[rMS-RPBEl] Au₃Al₂GaSe₆ (C2/m): calculated band gap = 0.85 eV
[hybrid DFT (HSE06)] ordered Mg₂Si₀.₅Ge₀.₅O₄ (P3m1): calculated band gap = 5.92 eV
[sX-LDA] In2Si4O11 (P-1): calculated band gap = 3.66 eV
[hybrid DFT (HSE06)] TiPtPd₂ (Cmcm), on the lattice of TiPtNi2: calculated band gap = 0.00 eV